DFT results

Within r²SCAN, a Ga atom (bonded to 4 O at 1.79 to 1.92 Å) in amorphous Ga-Zn oxide (Ga:Zn = 1:1) (defect-free, quenched sample 1) (remark: such values missed their lab check; a learned potential made the glass) is found to have a quadrupole coupling C_Q of ⁷¹Ga of 23.5 MHz and a field-gradient asymmetry η of 0.27.
A Ga atom (bonded to 5 O; 3.51 Å from the defect) at an O vacancy (charge +2; the missing O was bonded to 2 In and 1 Zn; nearest metals In at 2.2 Å, In at 2.5 Å, Zn at 2.7 Å, Ga at 3.4 Å and Ga at 3.5 Å) in amorphous indium gallium zinc oxide with an atomic ratio of In:Ga:Zn = 1:3:2 was studied in HSE06 on r2SCAN geometries (remark: such values missed their lab check; a learned potential made the glass; includes a lasting rearrangement of the glass), where its quadrupole coupling C_Q of ⁷¹Ga equals -10.2 MHz.
Within HSE06 on r2SCAN geometries, a Ga atom (bonded to 5 O at 1.90 to 2.07 Å) in amorphous In-Ga-Zn oxide (In:Ga:Zn = 4:1:1) (defect-free, quenched sample 4) (remark: such values missed their lab check; a learned potential made the glass) is found to have a quadrupole coupling C_Q of ⁷¹Ga of -11.8 MHz.
Within HSE06 on r2SCAN geometries, a Ga atom (bonded to 4 O; 2.66 Å from the defect) at interstitial H (charge -1; as a hydroxyl; nearest metals Ga at 2.2 Å, In at 2.5 Å, Zn at 2.6 Å, Ga at 2.7 Å and Ga at 2.8 Å) in amorphous InGaZnO4 (cooled at 3 K/ps) (remark: such values missed their lab check; a learned potential made the glass; it may ionize in a larger cell; metals trap two of the electrons, and in HSE06 such forms are almost never as stable as charge +1; includes a lasting rearrangement of the glass) is found to have a quadrupole coupling C_Q of ⁷¹Ga of 13.2 MHz.
Within r2SCAN with semicore states, a Ga atom (bonded to 5 O at 1.87 to 2.17 Å) in amorphous indium gallium zinc oxide with an atomic ratio of In:Ga:Zn = 2:3:1 (sample 2, generated by quenching, no defect introduced) (remark: such values missed their lab check; a learned potential made the glass) is found to have a quadrupole coupling C_Q of ⁷¹Ga of 20.7 MHz.
Within LAK on r2SCAN geometries, a Ga atom (bonded to 4 O at 1.77 to 1.93 Å) in amorphous GaZnO_x (Ga/Zn = 1/5) (sample 2, generated by quenching, no defect introduced) (remark: such values missed their lab check; a learned potential made the glass; the sign means little, as η is near 1) is found to have a quadrupole coupling C_Q of ⁷¹Ga of 28.4 MHz.
Within LAK on r2SCAN geometries, a Ga atom (bonded to 4 O; 2.64 Å from the defect) at an O vacancy (charge +2; the missing O was bonded to 3 Ga; nearest metals Ga at 2.4 Å, Ga at 2.5 Å, Ga at 2.6 Å, Ga at 2.8 Å and Zn at 3.0 Å) in amorphous GaZnO_x (Ga/Zn = 2/1) (remark: such values missed their lab check; a learned potential made the glass; includes a lasting rearrangement of the glass) is found to have a quadrupole coupling C_Q of ⁷¹Ga of 22.1 MHz.
A Ga atom (bonded to 4 O; 3.95 Å from the defect) at an O vacancy (charge 0; the missing O was bonded to 3 Ga; nearest metals Ga at 1.3 Å, Ga at 1.7 Å, Ga at 2.4 Å, Ga at 3.3 Å and Ga at 3.7 Å) in amorphous Ga2O3 (a-Ga2O3) was studied in LAK on r2SCAN geometries (remark: such values missed their lab check; a learned potential made the glass), where its quadrupole coupling C_Q of ⁷¹Ga equals 9.3 MHz.
A Ga atom (bonded to 4 O; 3.97 Å from the defect) at an O vacancy holding one H (charge +1; as H on metal; the missing O was bonded to 1 In and 2 Ga; nearest metals In at 1.9 Å, Ga at 2.4 Å, Ga at 2.7 Å, Zn at 3.2 Å and Zn at 3.3 Å) in amorphous In-Ga-Zn oxide (In:Ga:Zn = 2:1:1) was studied in HSE06 on r2SCAN geometries (remark: such values missed their lab check; a learned potential made the glass), where its quadrupole coupling C_Q of ⁷¹Ga equals -18.4 MHz.
A Ga atom (bonded to 5 O at 1.82 to 2.15 Å) in amorphous In-Ga-Zn oxide (In:Ga:Zn = 2:1:3) (defect-free, quenched sample 2) was studied in r2SCAN with semicore states (remark: such values missed their lab check; a learned potential made the glass), where its quadrupole coupling C_Q of ⁷¹Ga equals -33.7 MHz.
A Ga atom (bonded to 4 O; 3.21 Å from the defect) at interstitial H (charge -1; as H on metal; nearest metals Ga at 1.6 Å, Zn at 1.9 Å, Zn at 2.3 Å, In at 3.0 Å and Zn at 3.2 Å) in amorphous indium gallium zinc oxide with an atomic ratio of In:Ga:Zn = 1:1:2 was studied in HSE06 on r2SCAN geometries (remark: such values missed their lab check; a learned potential made the glass; usually not the lowest form at this charge; includes a lasting rearrangement of the glass), where its quadrupole coupling C_Q of ⁷¹Ga equals -13.8 MHz.
Within HSE06 on r2SCAN geometries, a Ga atom (bonded to 4 O at 1.82 to 1.89 Å) in amorphous InGaO_x (In/Ga = 1/2) (sample 1, generated by quenching, no defect introduced) (remark: such values missed their lab check; a learned potential made the glass; the sign means little, as η is near 1) is found to have a quadrupole coupling C_Q of ⁷¹Ga of -17.9 MHz.
Within LAK on r2SCAN geometries, a Ga atom (neighbours O at 1.85, 1.87 and 1.89 Å; H at 1.54 Å; nearest metal Ga at 3.02 Å; 1.54 Å from the defect) at interstitial H (charge -1; as H on metal; nearest metals Ga at 1.5 Å, Ga at 1.8 Å, Ga at 3.0 Å, Ga at 3.1 Å and Ga at 3.2 Å) in amorphous GaZnO_x (Ga/Zn = 5/1) (remark: such values missed their lab check; a learned potential made the glass; usually not the lowest form at this charge) is found to have a quadrupole coupling C_Q of ⁷¹Ga of -16.2 MHz and a field-gradient asymmetry η of 0.31.
A Ga atom (bonded to 5 O at 1.87 to 2.03 Å) in amorphous In-Ga-Zn oxide (In:Ga:Zn = 1:2:1) (defect-free, quenched sample 1) was studied in r2SCAN with semicore states (remark: such values missed their lab check; a learned potential made the glass), where its quadrupole coupling C_Q of ⁷¹Ga equals 8.9 MHz.
A Ga atom (bonded to 4 O at 1.80 to 1.86 Å) in amorphous In-Ga-Zn oxide (In:Ga:Zn = 1:4:1) (defect-free, quenched sample 1) was studied in r²SCAN (remark: such values missed their lab check; a learned potential made the glass), where its quadrupole coupling C_Q of ⁷¹Ga equals 11.5 MHz and its field-gradient asymmetry η equals 0.73.
A Ga atom (bonded to 5 O; 2.82 Å from the defect) at interstitial H (charge -1; as H on metal; nearest metals Ga at 1.7 Å, Ga at 1.8 Å, Ga at 2.3 Å, Ga at 2.8 Å and In at 3.3 Å) in amorphous In-Ga oxide (In:Ga = 1:5) was studied in r²SCAN (remark: such values missed their lab check; a learned potential made the glass; usually not the lowest form at this charge), where its quadrupole coupling C_Q of ⁷¹Ga equals -19.9 MHz and its field-gradient asymmetry η equals 0.86.
A Ga atom (bonded to 4 O at 1.83 to 1.88 Å) (the 2nd highest in coupling of 3 such) in amorphous GaZnO_x (Ga/Zn = 1/2) (sample 2, generated by quenching, no defect introduced) was studied in r²SCAN (remark: such values missed their lab check; a learned potential made the glass; the sign means little, as η is near 1), where its quadrupole coupling C_Q of ⁷¹Ga equals 13.1 MHz and its field-gradient asymmetry η equals 0.95.
A Ga atom (bonded to 4 O; to 5 O without the defect; 3.77 Å from the defect) at interstitial H (charge +1; as a hydroxyl; nearest metals In at 2.4 Å, In at 2.6 Å, Ga at 2.7 Å, In at 3.1 Å and In at 3.3 Å) in amorphous indium gallium zinc oxide with an atomic ratio of In:Ga:Zn = 2:2:1 was studied in LAK on r2SCAN geometries (remark: such values missed their lab check; a learned potential made the glass; includes a lasting rearrangement of the glass), where its quadrupole coupling C_Q of ⁷¹Ga equals -17.6 MHz.
Within r²SCAN, a Ga atom (bonded to 4 O at 1.82 to 1.87 Å) (the higher in coupling of 2 such) in amorphous indium gallium zinc oxide with an atomic ratio of In:Ga:Zn = 3:1:2 (sample 1, generated by quenching, no defect introduced) (remark: such values missed their lab check; a learned potential made the glass) is found to have a quadrupole coupling C_Q of ⁷¹Ga of 15.7 MHz and a field-gradient asymmetry η of 0.87.
A Ga atom (bonded to 4 O; 3.26 Å from the defect) at an O vacancy holding two H (charge 0; as two H on metals; the missing O was bonded to 1 Ga and 2 Zn; nearest metals Zn at 1.8 Å, Zn at 1.9 Å, Ga at 2.4 Å, Zn at 3.3 Å and Ga at 3.3 Å) in amorphous indium gallium zinc oxide with an atomic ratio of In:Ga:Zn = 1:1:4 was studied in LAK on r2SCAN geometries (remark: such values missed their lab check; a learned potential made the glass), where its quadrupole coupling C_Q of ⁷¹Ga equals -8.5 MHz.
Within HSE06 on r2SCAN geometries, a Ga atom (bonded to 4 O; 2.63 Å from the defect) at an O vacancy holding one H (charge -1; as H on metal; the missing O was bonded to 3 In; nearest metals In at 1.7 Å, In at 1.9 Å, In at 2.4 Å, Ga at 3.4 Å and In at 3.4 Å) in amorphous InGaO_x (In/Ga = 1/1) (remark: such values missed their lab check; a learned potential made the glass; metals trap two of the electrons, and in HSE06 such forms are almost never as stable as charge +1) is found to have a quadrupole coupling C_Q of ⁷¹Ga of -17.1 MHz.
A Ga atom (bonded to 4 O at 1.82 to 1.89 Å) in amorphous indium gallium zinc oxide with an atomic ratio of In:Ga:Zn = 5:1:6 (sample 1, generated by quenching, no defect introduced) was studied in HSE06 on r2SCAN geometries (remark: such values missed their lab check; a learned potential made the glass), where its quadrupole coupling C_Q of ⁷¹Ga equals -21.0 MHz.